Relaxed structures from a DFT study of Zr on Al's site at the 1/2⟨110⟩ edge dislocation in Al (Fm-3m)

They can include metastable forms and reference structures, such as a clean host or a free molecule. Learned potentials proposed many of the starting structures, and made any amorphous part.

The defect in the dipole's cell (Al743Zr), relaxed in PBEsol with the first 502 atoms held:
744
Lattice="44.2214 0 0 0.0733 27.8419 2.4589 0 0 9.8355" pbc="T T T"
Al 5.705 1.381 0.748
Al 17.616 1.38 0.744
Al 8.663 1.494 0.717
Al 11.652 1.538 0.703
Al 14.649 1.497 0.713
Al 26.454 0.918 0.82
Al 23.516 1.069 0.798
Al 2.763 1.239 0.775
Al 20.571 1.227 0.774
Al 23.913 7.932 0.781
Al 21.132 8.079 0.795
Al 18.395 8.247 0.841
Al 4.997 8.258 0.827
Al 7.69 8.405 0.917
Al 15.707 8.394 0.939
Al 10.361 8.413 1.019
Al 13.035 8.398 1.031
Al 7.086 3.719 1.524
Al 16.238 3.718 1.517
Al 10.112 3.793 1.476
Al 13.195 3.79 1.47
Al 25.085 3.265 1.61
Al 22.164 3.411 1.589
Al 4.118 3.578 1.564
Al 19.221 3.568 1.561
Al 25.406 10.202 1.598
Al 22.637 10.352 1.61
Al 3.505 10.539 1.625
Al 19.889 10.521 1.634
Al 28.343 17.11 1.567
Al 25.61 17.272 1.602
Al 22.864 17.443 1.628
Al 0.529 17.454 1.637
Al 3.306 17.599 1.646
Al 20.097 17.596 1.641
Al 6.101 17.719 1.649
Al 17.312 17.719 1.646
Al 8.904 17.8 1.65
Al 11.71 17.828 1.65
Al 14.514 17.8 1.649
Al 6.241 10.697 1.658
Al 17.155 10.689 1.668
Al 8.977 10.79 1.696
Al 11.7 10.8 1.716
Al 14.421 10.78 1.704
Al 11.655 6.036 2.095
Al 8.524 6.027 2.199
Al 14.783 6.018 2.173
Al 32.456 19.421 2.204
Al 35.13 19.397 2.23
Al 5.454 5.922 2.335
Al 17.883 5.912 2.322
Al 29.784 19.413 2.287
Al 37.802 19.424 2.337
Al 23.745 5.62 2.411
Al 20.845 5.761 2.386
Al 24.095 12.63 2.425
Al 21.346 12.799 2.448
Al 27.1 19.546 2.389
Al 40.5 19.578 2.42
Al 24.37 19.717 2.442
Al 1.468 26.739 2.443
Al 22.008 26.727 2.445
Al 4.394 26.88 2.424
Al 19.069 26.879 2.423
Al 7.321 27.003 2.404
Al 16.133 27.007 2.401
Al 4.802 12.976 2.467
Al 18.598 12.964 2.473
Al 7.563 13.094 2.491
Al 10.326 13.146 2.512
Al 13.083 13.143 2.515
Al 15.841 13.085 2.497
Al 43.249 19.729 2.456
Al 1.818 19.867 2.466
Al 21.592 19.866 2.459
Al 4.633 19.992 2.464
Al 18.784 19.995 2.46
Al 7.463 20.091 2.46
Al 10.297 20.148 2.455
Al 13.13 20.15 2.454
Al 15.961 20.096 2.456
Al 27.911 26.417 2.5
Al 24.955 26.569 2.469
Al 22.045 1.147 3.245
Al 4.233 1.311 3.221
Al 19.095 1.305 3.219
Al 7.181 1.444 3.191
Al 16.135 1.446 3.186
Al 10.153 1.526 3.166
Al 13.155 1.528 3.164
Al 22.517 8.003 3.244
Al 25.527 14.91 3.235
Al 24.986 0.992 3.268
Al 19.757 8.16 3.271
Al 6.349 8.34 3.325
Al 17.047 8.333 3.343
Al 22.78 15.08 3.26
Al 20.027 15.244 3.281
Al 3.373 15.255 3.282
Al 6.145 15.385 3.292
Al 17.263 15.379 3.293
Al 8.927 15.467 3.3
Al 11.709 15.494 3.305
Al 14.488 15.464 3.302
Al 26.151 21.96 3.344
Al 41.551 21.98 3.324
Al 0.233 22.114 3.297
Al 23.22 22.108 3.301
Al 3.112 22.243 3.283
Al 20.329 22.245 3.282
Al 5.983 22.359 3.272
Al 8.851 22.444 3.263
Al 14.583 22.448 3.261
Al 17.453 22.364 3.269
Al 11.717 22.477 3.258
Al 9.027 8.428 3.433
Al 38.572 21.845 3.403
Al 11.697 8.394 3.499
Al 14.37 8.41 3.452
Al 29.195 21.825 3.464
Al 32.335 21.783 3.596
Al 35.453 21.777 3.557
Al 11.652 3.796 3.923
Al 20.697 3.488 4.035
Al 17.735 3.647 4
Al 5.596 3.651 4.005
Al 8.59 3.769 3.958
Al 14.726 3.768 3.95
Al 29.711 17.058 4.007
Al 26.977 17.185 4.044
Al 23.627 3.337 4.059
Al 24.019 10.274 4.062
Al 21.261 10.434 4.079
Al 4.874 10.62 4.099
Al 18.521 10.609 4.109
Al 15.787 10.747 4.146
Al 7.609 10.757 4.136
Al 24.239 17.359 4.075
Al 43.371 17.377 4.088
Al 1.915 17.529 4.102
Al 21.483 17.522 4.095
Al 4.702 17.663 4.107
Al 18.706 17.662 4.103
Al 7.502 17.765 4.108
Al 10.307 17.821 4.109
Al 13.113 17.821 4.108
Al 15.914 17.766 4.107
Al 39.931 24.183 4.148
Al 24.828 24.307 4.126
Al 42.873 24.327 4.119
Al 1.567 24.467 4.101
Al 21.895 24.46 4.102
Al 4.472 24.598 4.084
Al 18.979 24.6 4.082
Al 7.372 24.71 4.068
Al 16.072 24.715 4.065
Al 10.271 24.779 4.057
Al 13.17 24.782 4.056
Al 10.341 10.801 4.169
Al 13.059 10.794 4.173
Al 30.812 24.04 4.214
Al 33.891 24.019 4.233
Al 27.795 24.149 4.164
Al 36.945 24.056 4.194
Al 10.096 6.039 4.586
Al 13.213 6.032 4.57
Al 6.968 5.985 4.738
Al 16.353 5.978 4.715
Al 31.12 19.407 4.694
Al 33.794 19.418 4.661
Al 36.464 19.389 4.739
Al 19.376 5.836 4.822
Al 3.973 5.853 4.828
Al 28.445 19.463 4.802
Al 39.144 19.496 4.844
Al 11.724 27.094 4.846
Al 25.187 5.554 4.878
Al 22.299 5.689 4.859
Al 25.473 12.552 4.875
Al 22.72 12.714 4.894
Al 3.424 12.899 4.914
Al 19.973 12.884 4.919
Al 6.181 13.042 4.938
Al 17.221 13.032 4.944
Al 25.742 19.634 4.881
Al 41.868 19.656 4.902
Al 0.419 19.799 4.922
Al 22.986 19.793 4.912
Al 3.223 19.931 4.925
Al 20.191 19.933 4.919
Al 6.047 20.046 4.921
Al 17.374 20.05 4.917
Al 8.88 20.126 4.916
Al 14.546 20.129 4.914
Al 11.713 20.156 4.913
Al 26.432 26.49 4.943
Al 23.481 26.648 4.915
Al 44.226 26.667 4.911
Al 2.931 26.811 4.892
Al 20.538 26.804 4.893
Al 5.857 26.946 4.872
Al 17.601 26.947 4.871
Al 8.787 27.05 4.854
Al 14.664 27.054 4.852
Al 8.945 13.128 4.961
Al 14.462 13.121 4.967
Al 11.705 13.151 4.976
Al 29.393 26.355 4.975
Al 8.663 1.494 5.635
Al 11.652 1.538 5.621
Al 14.649 1.497 5.631
Al 26.454 0.919 5.738
Al 23.516 1.069 5.716
Al 2.763 1.239 5.692
Al 20.571 1.227 5.692
Al 5.705 1.381 5.666
Al 17.616 1.38 5.662
Al 23.913 7.932 5.698
Al 21.132 8.079 5.712
Al 4.997 8.258 5.745
Al 26.903 14.833 5.681
Al 24.154 14.994 5.707
Al 1.99 15.178 5.734
Al 21.405 15.164 5.73
Al 4.758 15.325 5.746
Al 18.647 15.317 5.747
Al 1.674 22.179 5.749
Al 21.772 22.178 5.749
Al 4.548 22.304 5.736
Al 18.89 22.308 5.734
Al 7.418 22.407 5.726
Al 16.018 22.412 5.723
Al 10.284 22.468 5.719
Al 13.15 22.47 5.718
Al 18.395 8.247 5.759
Al 7.69 8.405 5.835
Al 7.536 15.433 5.756
Al 15.876 15.428 5.757
Al 10.318 15.488 5.762
Al 13.099 15.486 5.763
Al 27.652 21.885 5.85
Al 40.076 21.911 5.812
Al 24.678 22.036 5.776
Al 43.008 22.048 5.767
Al 10.361 8.413 5.937
Al 13.035 8.397 5.948
Al 15.707 8.394 5.856
Al 37.025 21.797 5.938
Al 30.769 21.792 6.005
Al 33.892 21.778 6.059
Al 7.086 3.719 6.442
Al 16.238 3.718 6.435
Al 10.112 3.792 6.393
Al 13.195 3.789 6.388
Al 25.085 3.265 6.528
Al 22.164 3.411 6.507
Al 4.118 3.578 6.481
Al 19.221 3.568 6.479
Al 25.406 10.202 6.516
Al 22.637 10.352 6.528
Al 3.505 10.539 6.543
Al 28.343 17.11 6.485
Al 25.61 17.272 6.52
Al 22.864 17.443 6.545
Al 20.435 24.532 6.55
Al 5.922 24.658 6.534
Al 17.525 24.662 6.532
Al 8.822 24.752 6.52
Al 11.72 24.79 6.514
Al 14.621 24.756 6.518
Al 19.889 10.521 6.552
Al 6.241 10.697 6.576
Al 17.155 10.689 6.586
Al 8.977 10.79 6.614
Al 11.7 10.8 6.634
Al 14.421 10.78 6.622
Al 0.529 17.454 6.555
Al 3.306 17.599 6.564
Al 20.097 17.596 6.559
Al 6.101 17.719 6.567
Al 17.312 17.719 6.564
Al 8.904 17.8 6.567
Al 11.71 17.828 6.567
Al 14.514 17.8 6.566
Al 29.296 24.082 6.648
Al 38.444 24.113 6.628
Al 26.307 24.227 6.601
Al 41.407 24.255 6.591
Al 0.112 24.398 6.568
Al 23.359 24.385 6.572
Al 3.02 24.534 6.551
Al 32.348 24.023 6.691
Al 35.428 24.026 6.677
Al 11.655 6.036 7.013
Al 8.525 6.027 7.116
Al 14.782 6.018 7.09
Al 32.456 19.421 7.122
Al 35.13 19.397 7.148
Al 17.883 5.912 7.24
Al 29.784 19.413 7.205
Al 23.745 5.62 7.328
Al 20.845 5.761 7.304
Al 5.454 5.922 7.253
Al 24.095 12.63 7.343
Al 37.801 19.424 7.254
Al 27.1 19.546 7.307
Al 40.499 19.578 7.338
Al 4.394 26.88 7.342
Al 19.069 26.879 7.341
Al 7.321 27.003 7.321
Al 16.133 27.007 7.319
Al 10.255 27.081 7.307
Al 13.195 27.084 7.307
Al 21.346 12.799 7.365
Al 4.802 12.976 7.385
Al 18.598 12.964 7.391
Al 7.563 13.094 7.408
Al 10.326 13.146 7.43
Al 13.083 13.143 7.433
Al 15.841 13.085 7.415
Al 24.37 19.717 7.36
Al 43.249 19.729 7.374
Al 1.818 19.867 7.383
Al 21.592 19.866 7.376
Al 4.633 19.992 7.382
Al 18.784 19.995 7.377
Al 7.463 20.091 7.377
Al 10.297 20.148 7.373
Al 13.13 20.15 7.372
Al 15.961 20.096 7.374
Al 27.911 26.417 7.418
Al 24.955 26.569 7.387
Al 1.468 26.739 7.361
Al 22.008 26.727 7.363
Al 4.233 1.311 8.139
Al 19.095 1.305 8.136
Al 7.181 1.444 8.108
Al 16.135 1.446 8.104
Al 10.153 1.526 8.083
Al 13.154 1.528 8.081
Al 24.986 0.992 8.185
Al 22.045 1.147 8.163
Al 22.518 8.003 8.161
Al 19.757 8.159 8.188
Al 6.349 8.34 8.242
Al 25.527 14.91 8.153
Al 22.78 15.08 8.178
Al 20.027 15.244 8.198
Al 3.373 15.255 8.199
Al 6.145 15.385 8.21
Al 17.263 15.379 8.211
Al 8.927 15.467 8.218
Al 11.709 15.494 8.223
Al 14.488 15.464 8.22
Al 41.551 21.98 8.242
Al 0.233 22.114 8.215
Al 23.22 22.108 8.219
Al 3.112 22.243 8.201
Al 20.329 22.245 8.2
Al 5.983 22.359 8.19
Al 8.851 22.444 8.18
Al 14.583 22.448 8.178
Al 17.453 22.364 8.187
Al 11.717 22.477 8.176
Al 17.047 8.334 8.26
Al 38.571 21.845 8.321
Al 26.151 21.96 8.262
Al 9.026 8.428 8.35
Al 11.697 8.394 8.416
Al 14.37 8.41 8.369
Al 29.195 21.825 8.382
Al 32.335 21.783 8.514
Al 35.454 21.777 8.475
Al 11.652 3.796 8.841
Al 17.735 3.647 8.917
Al 5.597 3.651 8.922
Al 8.59 3.769 8.875
Al 14.726 3.768 8.867
Al 29.711 17.058 8.924
Al 23.627 3.337 8.976
Al 20.697 3.488 8.953
Al 24.019 10.274 8.979
Al 21.261 10.434 8.996
Al 4.874 10.62 9.017
Al 18.522 10.609 9.026
Al 26.977 17.185 8.961
Al 24.239 17.359 8.993
Al 43.371 17.377 9.005
Al 1.915 17.529 9.019
Al 21.483 17.522 9.012
Al 4.702 17.663 9.024
Al 18.706 17.662 9.021
Al 7.502 17.765 9.025
Al 10.307 17.821 9.026
Al 13.113 17.821 9.025
Al 15.914 17.766 9.024
Al 24.828 24.307 9.044
Al 42.874 24.327 9.037
Al 1.567 24.467 9.018
Al 21.895 24.46 9.019
Al 4.472 24.598 9.001
Al 18.979 24.6 8.999
Al 7.372 24.71 8.985
Al 16.072 24.715 8.983
Al 10.271 24.779 8.975
Al 13.17 24.782 8.974
Al 15.787 10.747 9.063
Al 7.609 10.757 9.053
Al 10.341 10.801 9.086
Al 13.059 10.794 9.09
Al 30.812 24.04 9.132
Al 27.795 24.149 9.081
Al 36.945 24.057 9.111
Al 39.931 24.182 9.066
Al 33.891 24.019 9.151
Al 10.095 6.039 9.503
Al 13.213 6.032 9.488
Al 16.352 5.978 9.631
Al 31.12 19.407 9.612
Al 33.794 19.418 9.578
Al 19.376 5.836 9.739
Al 3.973 5.853 9.745
Al 6.968 5.985 9.654
Al 36.464 19.389 9.656
Al 28.445 19.463 9.719
Al 25.187 5.554 9.795
Al 22.299 5.689 9.777
Al 25.473 12.552 9.792
Al 22.72 12.714 9.812
Al 3.424 12.899 9.832
Al 19.973 12.884 9.837
Al 39.145 19.496 9.761
Al 25.742 19.634 9.798
Al 41.868 19.656 9.819
Al 0.419 19.799 9.839
Al 22.986 19.793 9.829
Al 3.223 19.932 9.842
Al 20.191 19.933 9.836
Al 6.047 20.046 9.838
Al 17.374 20.05 9.834
Al 8.88 20.126 9.833
Al 14.546 20.129 9.831
Al 11.713 20.156 9.83
Al 23.481 26.648 9.833
Al 44.226 26.667 9.828
Al 2.931 26.811 9.81
Al 20.538 26.804 9.81
Al 5.857 26.946 9.79
Al 17.601 26.948 9.788
Al 8.787 27.05 9.771
Al 11.724 27.094 9.764
Al 14.664 27.054 9.77
Al 6.181 13.042 9.855
Al 17.221 13.032 9.861
Al 8.945 13.128 9.878
Al 14.462 13.122 9.884
Al 11.705 13.151 9.893
Al 29.393 26.355 9.893
Al 26.432 26.49 9.86
Al 26.903 14.833 10.599
Al 24.154 14.994 10.624
Al 21.405 15.164 10.648
Al 7.418 22.407 10.643
Al 16.018 22.412 10.64
Al 10.284 22.468 10.636
Al 13.15 22.47 10.635
Al 1.99 15.178 10.651
Al 4.758 15.325 10.664
Al 18.647 15.317 10.664
Al 7.536 15.433 10.673
Al 15.876 15.428 10.674
Al 10.318 15.488 10.68
Al 13.099 15.486 10.681
Al 40.076 21.911 10.729
Al 24.677 22.036 10.693
Al 43.008 22.048 10.684
Al 1.674 22.179 10.666
Al 21.772 22.178 10.667
Al 4.548 22.304 10.654
Al 18.89 22.308 10.651
Al 27.652 21.885 10.767
Al 30.769 21.792 10.922
Al 37.025 21.797 10.855
Al 33.892 21.778 10.976
Al 17.525 24.662 11.449
Al 8.822 24.751 11.437
Al 11.72 24.79 11.431
Al 14.621 24.756 11.435
Al 38.444 24.113 11.545
Al 26.307 24.227 11.519
Al 41.407 24.255 11.508
Al 0.112 24.398 11.485
Al 23.359 24.385 11.489
Al 3.02 24.534 11.468
Al 20.435 24.532 11.468
Al 5.922 24.658 11.452
Al 32.348 24.023 11.608
Al 35.428 24.026 11.594
Al 29.296 24.082 11.565
Al 10.255 27.081 12.225
Al 13.195 27.084 12.224
Al 35.266 0.74 0.848
Al 29.388 0.793 0.841
Al 38.204 0.825 0.833
Al 41.134 0.947 0.813
Al 44.058 1.093 0.795
Al 29.545 7.711 0.786
Al 32.371 7.675 0.786
Al 35.193 7.67 0.757
Al 38.065 7.732 0.754
Al 26.722 7.806 0.78
Al 40.883 7.849 0.775
Al 43.692 7.966 0.775
Al 2.256 8.105 0.785
Al 32.326 0.722 0.852
Al 31.076 17.033 1.533
Al 33.796 17.019 1.521
Al 36.522 17.033 1.546
Al 30.895 3.05 1.639
Al 33.788 3.019 1.643
Al 27.991 3.139 1.628
Al 36.697 3.071 1.619
Al 39.608 3.164 1.619
Al 42.504 3.296 1.603
Al 1.192 3.435 1.587
Al 30.977 10.022 1.583
Al 33.779 10.002 1.586
Al 36.603 10.045 1.583
Al 28.19 10.085 1.593
Al 39.426 10.127 1.584
Al 42.212 10.246 1.588
Al 0.756 10.381 1.603
Al 39.257 17.14 1.584
Al 41.996 17.299 1.618
Al 32.357 5.337 2.448
Al 35.214 5.329 2.426
Al 29.492 5.394 2.437
Al 38.116 5.39 2.414
Al 26.623 5.492 2.426
Al 40.977 5.521 2.427
Al 43.848 5.652 2.409
Al 2.515 5.784 2.388
Al 32.391 12.338 2.387
Al 35.178 12.335 2.39
Al 29.62 12.383 2.397
Al 37.976 12.396 2.4
Al 26.853 12.483 2.409
Al 40.758 12.521 2.407
Al 43.517 12.662 2.424
Al 2.049 12.82 2.445
Al 30.88 26.307 2.528
Al 33.879 26.274 2.538
Al 36.865 26.329 2.523
Al 39.821 26.447 2.491
Al 42.762 26.592 2.462
Al 1.3 1.165 3.244
Al 30.951 7.681 3.244
Al 33.764 7.657 3.245
Zr 36.63 7.695 3.241
Al 28.129 7.753 3.241
Al 39.492 7.785 3.237
Al 25.313 7.866 3.239
Al 42.298 7.901 3.233
Al 0.872 8.035 3.237
Al 31.037 14.691 3.187
Al 33.795 14.666 3.183
Al 36.557 14.684 3.199
Al 28.278 14.769 3.211
Al 39.321 14.791 3.222
Al 42.079 14.94 3.246
Al 30.855 0.748 3.305
Al 33.797 0.722 3.309
Al 36.736 0.785 3.299
Al 27.92 0.851 3.289
Al 39.669 0.885 3.28
Al 42.597 1.02 3.262
Al 3.635 8.179 3.26
Al 0.612 15.1 3.266
Al 2.651 3.506 4.035
Al 29.588 10.041 4.047
Al 32.384 10 4.042
Al 40.809 10.175 4.043
Al 32.438 17.021 3.981
Al 35.157 17.016 3.989
Al 37.888 17.073 4.024
Al 32.33 3.018 4.106
Al 35.237 3.038 4.101
Al 29.44 3.084 4.095
Al 38.159 3.113 4.09
Al 26.539 3.199 4.079
Al 41.067 3.223 4.077
Al 43.961 3.361 4.056
Al 35.184 10.027 4.062
Al 26.795 10.139 4.054
Al 38.018 10.083 4.058
Al 43.591 10.305 4.055
Al 2.133 10.459 4.072
Al 40.624 17.216 4.062
Al 33.771 5.322 4.905
Al 28.058 5.439 4.891
Al 30.913 5.35 4.904
Al 36.664 5.354 4.901
Al 39.556 5.456 4.889
Al 42.422 5.578 4.879
Al 1.066 5.719 4.859
Al 31.014 12.348 4.854
Al 33.79 12.332 4.851
Al 28.237 12.423 4.862
Al 36.578 12.357 4.87
Al 39.363 12.454 4.865
Al 42.131 12.582 4.877
Al 0.672 12.738 4.893
Al 41.294 26.519 4.935
Al 32.377 26.28 4.996
Al 35.378 26.297 4.989
Al 38.344 26.388 4.963
Al 32.416 14.675 5.64
Al 35.175 14.675 5.646
Al 38.203 0.821 5.747
Al 41.137 0.945 5.732
Al 44.061 1.089 5.713
Al 29.545 7.712 5.701
Al 32.37 7.652 5.704
Al 35.192 7.671 5.727
Al 38.069 7.735 5.722
Al 26.722 7.806 5.7
Al 40.885 7.827 5.692
Al 43.693 7.968 5.691
Al 2.256 8.105 5.705
Al 29.658 14.721 5.656
Al 37.939 14.737 5.668
Al 40.701 14.861 5.691
Al 43.455 15.018 5.714
Al 32.323 0.719 5.77
Al 35.269 0.735 5.763
Al 29.385 0.791 5.759
Al 31.077 17.033 6.45
Al 33.796 17.019 6.439
Al 27.987 3.136 6.547
Al 36.697 3.055 6.545
Al 39.616 3.156 6.539
Al 42.517 3.289 6.529
Al 1.195 3.434 6.505
Al 30.996 10.007 6.503
Al 33.799 9.995 6.516
Al 36.603 10.038 6.537
Al 28.194 10.084 6.508
Al 39.402 10.116 6.514
Al 42.193 10.231 6.504
Al 0.75 10.38 6.519
Al 36.521 17.036 6.462
Al 39.257 17.138 6.501
Al 41.995 17.299 6.535
Al 30.881 3.042 6.565
Al 33.782 3.009 6.562
Al 35.217 5.332 7.335
Al 38.111 5.4 7.327
Al 26.622 5.492 7.343
Al 40.986 5.518 7.343
Al 43.849 5.651 7.328
Al 2.516 5.785 7.304
Al 32.4 12.332 7.306
Al 35.185 12.347 7.326
Al 29.623 12.379 7.313
Al 37.969 12.408 7.333
Al 26.853 12.483 7.327
Al 40.75 12.514 7.325
Al 43.516 12.659 7.34
Al 32.347 5.333 7.366
Al 29.491 5.392 7.358
Al 2.05 12.82 7.362
Al 30.877 26.306 7.446
Al 36.865 26.334 7.436
Al 39.821 26.449 7.407
Al 42.763 26.592 7.379
Al 33.881 26.276 7.455
Al 42.288 7.9 8.15
Al 31.035 14.692 8.104
Al 33.796 14.671 8.098
Al 36.556 14.703 8.118
Al 28.277 14.77 8.126
Al 39.321 14.794 8.138
Al 30.854 0.746 8.227
Al 33.798 0.718 8.229
Al 36.737 0.768 8.215
Al 27.92 0.851 8.209
Al 39.668 0.88 8.2
Al 42.598 1.017 8.182
Al 1.301 1.166 8.163
Al 30.961 7.682 8.163
Al 33.783 7.661 8.163
Al 36.63 7.695 8.158
Al 28.131 7.754 8.159
Al 39.476 7.784 8.153
Al 25.315 7.866 8.156
Al 0.869 8.034 8.155
Al 3.633 8.179 8.178
Al 42.08 14.941 8.16
Al 0.613 15.099 8.182
Al 32.439 17.023 8.899
Al 35.156 17.018 8.905
Al 37.89 17.073 8.94
Al 32.34 3.024 9.025
Al 35.246 3.028 9.001
Al 29.441 3.088 9.016
Al 38.15 3.104 8.989
Al 26.539 3.199 8.996
Al 41.056 3.227 8.993
Al 43.959 3.365 8.976
Al 2.652 3.506 8.953
Al 29.586 10.044 8.965
Al 32.38 10.002 8.961
Al 35.189 10.019 8.984
Al 26.795 10.139 8.972
Al 38.014 10.08 8.985
Al 40.816 10.179 8.96
Al 43.593 10.309 8.97
Al 2.134 10.459 8.99
Al 40.624 17.218 8.979
Al 33.799 5.333 9.809
Al 28.062 5.439 9.81
Al 30.936 5.364 9.824
Al 36.663 5.364 9.778
Al 39.53 5.463 9.791
Al 42.4 5.592 9.796
Al 1.063 5.719 9.777
Al 33.783 12.339 9.768
Al 28.232 12.427 9.779
Al 31.002 12.355 9.764
Al 36.578 12.377 9.782
Al 39.369 12.463 9.782
Al 42.142 12.591 9.788
Al 0.677 12.741 9.81
Al 32.376 26.279 9.913
Al 35.376 26.294 9.909
Al 38.346 26.383 9.882
Al 41.294 26.518 9.852
Al 29.656 14.723 10.573
Al 32.414 14.677 10.557
Al 35.175 14.68 10.568
Al 37.938 14.742 10.589
Al 40.702 14.866 10.609
Al 43.458 15.021 10.632
